At the DFT (PBEsol) level, an As substitutional on Se (As_Se) in trigonal Mg6S5Se in P3m1 (1-in-4 replacement) shows a unit-cell edge length a of 4.019 Å, a c-axis lattice parameter of 19.86 Å, a mean dopant–neighbour distance over the 4 closest atoms of 2.576 Å and a lattice volume change on a per-atom basis of 0.152 %. At the PBE+D3(BJ) level, monoclinic ZrSnS4 in P2/m shows a unit-cell edge length a of 5.714 Å, a unit-cell parameter b of 3.639 Å, a c-axis lattice parameter of 6.400 Å, a ρ_calc of 4.223 g cm⁻³, an average nearest-neighbor distance of 2.555 Å and a β (conventional cell) of 91.98 degrees. According to DFT (PBE), an As substitutional on Se (As_Se) (site 1 of 2) in trigonal Zn3SSe2 in P3m1 (1-in-8 replacement) has a unit-cell edge length a of 3.961 Å, a c-axis lattice parameter of 9.838 Å, a mean dopant–neighbour distance over the 4 closest atoms of 2.431 Å and a lattice volume change on a per-atom basis of -0.282 %. According to DFT (r2SCAN), a Ga substitutional on Ge (Ga_Ge) (site 2 of 2) in monoclinic Pt3PdGe2Si2 in Pm (25% Ga doping) has a unit-cell edge length a of 5.658 Å, a unit-cell parameter b of 3.620 Å, a c-axis lattice parameter of 6.107 Å, a mean dopant–neighbour distance over the 8 closest atoms of 2.651 Å and a lattice volume change on a per-atom basis of -0.616 %. At the DFT (PBEsol) level, chalcopyrite CuAlSe2 shows a unit-cell edge length a of 5.562 Å and a c-axis lattice parameter of 11.04 Å. Experimentally, it has a = 5.617, c = 10.92 Å (chalcopyrite, 298 K). At the DFT (PBEsol) level, Ta3Nb in Fm-3m shows a unit-cell edge length a of 6.557 Å. According to PBE+D3(BJ), a Nb substitutional on W (Nb_W) (site 1 of 2) in trigonal WMoS3Se in P3m1 (16.7% Nb doping) has a unit-cell edge length a of 3.196 Å, a c-axis lattice parameter of 24.39 Å, a mean dopant–neighbour distance over the 6 closest atoms of 2.495 Å and a lattice volume change on a per-atom basis of 0.392 %. According to DFT (PBE), a N substitutional on O (N_O) in ZnO (1-in-18 replacement) has a unit-cell edge length a of 3.274 Å, a c-axis lattice parameter of 5.310 Å, a mean dopant–neighbour distance over the 4 closest atoms of 1.956 Å and a lattice volume change on a per-atom basis of -0.027 %. According to DFT (PBEsol), a S substitutional on N (S_N) (site 2 of 3) in trigonal NbMo3CN3 in P3m1 (1-in-12 replacement) has a unit-cell edge length a of 2.905 Å, a c-axis lattice parameter of 11.46 Å, a mean dopant–neighbour distance over the 6 closest atoms of 2.327 Å and a lattice volume change on a per-atom basis of 2.854 %. At the DFT (PBEsol) level, orthorhombic BeS2 in Cccm ((001) biaxial strain, ε∥ = +4.5%) shows a unit-cell edge length a of 5.630 Å and a unit-cell parameter b of 7.823 Å. According to DFT (PBE), monoclinic Al6AsP2Sb3 in Cm has a unit-cell edge length a of 7.215 Å, a unit-cell parameter b of 12.52 Å and a c-axis lattice parameter of 7.244 Å. At the DFT (PBEsol) level, BaPbTi2O6 in I4mm shows a unit-cell edge length a of 5.556 Å and a c-axis lattice parameter of 8.220 Å.